Al2NP [P3m1]
functional: BEEF-vdW
remark: doubtful: the gap is so narrow that the bands may be crossed or inverted
calculated smallest direct gap: 0.022 eV

CaAg2SiS3Se [P1]
functional: HSE
lowest zone-center optical phonon frequency (negative if imaginary): 36.25 cm-1

Rb2LuScS4 [P-3m1]
functional: r²SCAN
E_form: -2.07 eV atom⁻¹

PdNiIn2 [P4/mmm]
functional: DFT-LDA
E_form: -0.34 eV atom⁻¹

half-Heusler ScPtSb [F-43m]
functional: GGA-PBEsol
atomic volume: 21.0 Å³ per atom

Zr2MoC [P-6m2]
functional: SevenNet-0 (machine-learned potential)
Hill shear modulus: 30.08 GPa
Young's modulus E in the Hill approximation: 83.56 GPa
C11: 203.8 GPa
C12: 112.6 GPa
C13: 82.44 GPa
C33: 175.7 GPa

HgPd2Cu3 [P-3m1]
functional: rSCAN
mean density of states in a window of roughly ±0.4 eV centred on EF: 0.325 states/eV per atom

Ga6Sb3SeS2 [C2/m]
functional: HISS
mean density of states in a window of roughly ±0.4 eV centred on EF: 0.289 states/eV per atom

Ga2BN2P [Imm2]
functional: GGA-PBEsol
atomic volume: 11.5 Å³ per atom

Mg4Ag5PdSn2 [Cm]
functional: GGA-PBEsol
average distance from Pd to its 8 nearest neighbors: 2.808 Å
average distance from Ag to its 8 nearest neighbors: 2.874 Å

TiN (titanium mononitride), biaxial ε∥ = +1%, (111) plane
functional: HSE
remark: without LO-TO splitting
highest phonon wavenumber at q = 0 (without LO–TO splitting): 537 cm-1

SrThBr6 [C2/m], with the lattice vectors of CaThBr6
functional: TASK
calculated smallest direct gap: 4.878 eV